Calculated properties

| Compound | Symmetry | System | Method | Remark | Result |
|---|---|---|---|---|---|
| tetragonal Ta5Ni4P4 | I4/m | geometry optimized at the r²SCAN level | r2SCAN+SOC + Boltzmann transport with a constant mean free path | the same calculation in r2SCAN missed its lab check | ordinary weak-field Hall coefficient at 295 K (negative if electron-like) (field along a) 3.13 ×10⁻¹⁰ m³/C; ordinary weak-field Hall coefficient at 295 K (negative if electron-like) (field along c) 0.307 ×10⁻¹⁰ m³/C; ordinary weak-field Hall coefficient at 295 K (negative if electron-like) (averaged over directions) 2.19 ×10⁻¹⁰ m³/C |
| orthorhombic TiOsGe | Ima2 | after r2SCAN structural relaxation, unit cell with c < a < b | PBEsol + Boltzmann transport with a constant mean free path | the same calculation in r2SCAN missed its lab check; the mean Hall coefficient's sign depends on the scattering that is assumed; so anisotropic that a polycrystal's value can lie far from the mean | ordinary weak-field Hall coefficient at 295 K (negative if electron-like) (field along a) -1.41 ×10⁻¹⁰ m³/C; ordinary weak-field Hall coefficient at 295 K (negative if electron-like) (field along b) 9.89 ×10⁻¹⁰ m³/C; ordinary weak-field Hall coefficient at 295 K (negative if electron-like) (field along c) -8.46 ×10⁻¹⁰ m³/C; ordinary weak-field Hall coefficient at 295 K (negative if electron-like) (averaged over directions) 0.008 ×10⁻¹⁰ m³/C |
| hexagonal ZrRhGa | P-62m | geometry optimized at the r²SCAN level | HSE06 + Boltzmann transport with a constant relaxation time | the same calculation in r2SCAN missed its lab check on Hall coefficients for a constant mean free path; so anisotropic that a polycrystal's value can lie far from the mean | ordinary weak-field Hall coefficient at 295 K (negative if electron-like) (field along a) -1.60 ×10⁻¹⁰ m³/C; ordinary weak-field Hall coefficient at 295 K (negative if electron-like) (field along c) 6.65 ×10⁻¹⁰ m³/C; ordinary weak-field Hall coefficient at 295 K (negative if electron-like) (averaged over directions) 1.15 ×10⁻¹⁰ m³/C |
| Lu2Pd2Pb | P4/mbm | r2SCAN structure | HSE06 + Boltzmann transport with a constant mean free path | the same calculation in r2SCAN missed its lab check | ordinary weak-field Hall coefficient at 295 K (negative if electron-like) (field along a) 0.394 ×10⁻¹⁰ m³/C; ordinary weak-field Hall coefficient at 295 K (negative if electron-like) (field along c) -1.14 ×10⁻¹⁰ m³/C; ordinary weak-field Hall coefficient at 295 K (negative if electron-like) (averaged over directions) -0.117 ×10⁻¹⁰ m³/C |
| Li3Ga2 | R-3m | r2SCAN structure | PBEsol + Boltzmann transport with a constant mean free path | the same calculation in r2SCAN missed its lab check | ordinary weak-field Hall coefficient at 295 K (negative if electron-like) (field along a) 1.98 ×10⁻¹⁰ m³/C; ordinary weak-field Hall coefficient at 295 K (negative if electron-like) (field along c) 5.39 ×10⁻¹⁰ m³/C; ordinary weak-field Hall coefficient at 295 K (negative if electron-like) (averaged over directions) 3.12 ×10⁻¹⁰ m³/C |
| NiAs-type IrSn | P63/mmc | geometry optimized at the r²SCAN level | r2SCAN+SOC + Boltzmann transport with a constant relaxation time | the same calculation in r2SCAN missed its lab check on Hall coefficients for a constant mean free path; a component's sign depends on the scattering that is assumed | ordinary weak-field Hall coefficient at 295 K (negative if electron-like) (field along a) -0.556 ×10⁻¹⁰ m³/C; ordinary weak-field Hall coefficient at 295 K (negative if electron-like) (field along c) -0.596 ×10⁻¹⁰ m³/C; ordinary weak-field Hall coefficient at 295 K (negative if electron-like) (averaged over directions) -0.569 ×10⁻¹⁰ m³/C |
| tetragonal Pt3Al | I4/mcm | geometry optimized at the r²SCAN level | r2SCAN + Boltzmann transport with a constant mean free path | this method missed its lab check; the lattice has imaginary phonons at 295 K in one or more functionals; the mean Hall coefficient's sign depends on the scattering that is assumed; the bands' parts of the mean Hall coefficient nearly cancel, so unequal scattering could change even its sign | ordinary weak-field Hall coefficient at 295 K (negative if electron-like) (field along a) -0.429 ×10⁻¹⁰ m³/C; ordinary weak-field Hall coefficient at 295 K (negative if electron-like) (field along c) 0.830 ×10⁻¹⁰ m³/C; ordinary weak-field Hall coefficient at 295 K (negative if electron-like) (averaged over directions) -0.009 ×10⁻¹⁰ m³/C |
| orthorhombic Ag2BiO3 | Pnna | structure optimized with r2SCAN, axes chosen so that c > b > a | LAK + Boltzmann transport with a constant mean free path | the same calculation in r2SCAN missed its lab check; its Fermi surface is small, so slight doping could change this greatly; so anisotropic that a polycrystal's value can lie far from the mean | ordinary weak-field Hall coefficient at 295 K (negative if electron-like) (field along a) -480 ×10⁻¹⁰ m³/C; ordinary weak-field Hall coefficient at 295 K (negative if electron-like) (field along b) -275 ×10⁻¹⁰ m³/C; ordinary weak-field Hall coefficient at 295 K (negative if electron-like) (field along c) 283 ×10⁻¹⁰ m³/C; ordinary weak-field Hall coefficient at 295 K (negative if electron-like) (averaged over directions) -157 ×10⁻¹⁰ m³/C |
| C15 TaV2 | - | geometry optimized at the r²SCAN level | r2SCAN+SOC + Boltzmann transport with a constant mean free path | the same calculation in r2SCAN missed its lab check | ordinary weak-field Hall coefficient at 295 K (negative if electron-like) 1.99 ×10⁻¹⁰ m³/C |
| orthorhombic Lu4Ni13C4 | Cmmm | after r2SCAN structural relaxation, unit cell with c < a < b | LAK + Boltzmann transport with a constant mean free path | the same calculation in r2SCAN missed its lab check; a component's sign depends on the scattering that is assumed | ordinary weak-field Hall coefficient at 295 K (negative if electron-like) (field along a) -1.77 ×10⁻¹⁰ m³/C; ordinary weak-field Hall coefficient at 295 K (negative if electron-like) (field along b) 4.45 ×10⁻¹⁰ m³/C; ordinary weak-field Hall coefficient at 295 K (negative if electron-like) (field along c) -1.15 ×10⁻¹⁰ m³/C; ordinary weak-field Hall coefficient at 295 K (negative if electron-like) (averaged over directions) 0.510 ×10⁻¹⁰ m³/C |
| rhombohedral Ti3Ni4 | R-3 | geometry optimized at the r²SCAN level | HSE06 + Boltzmann transport with a constant relaxation time | the same calculation in r2SCAN missed its lab check on Hall coefficients for a constant mean free path | ordinary weak-field Hall coefficient at 295 K (negative if electron-like) (field along a) 1.99 ×10⁻¹⁰ m³/C; ordinary weak-field Hall coefficient at 295 K (negative if electron-like) (field along c) 1.54 ×10⁻¹⁰ m³/C; ordinary weak-field Hall coefficient at 295 K (negative if electron-like) (averaged over directions) 1.84 ×10⁻¹⁰ m³/C |
| Rh2Ga9 | P21/c | r2SCAN structure, axes b < a < c | PBEsol + Boltzmann transport with a constant mean free path | the same calculation in r2SCAN missed its lab check | ordinary weak-field Hall coefficient at 295 K (negative if electron-like) (averaged over directions) 1.19 ×10⁻¹⁰ m³/C |